Calculations on WSe2 (space group P63mc) with HISS (remark: doubtful: it includes the strain energy of another functional's geometry) yield an energy relative to the 2H phase of 3.73 meV/atom.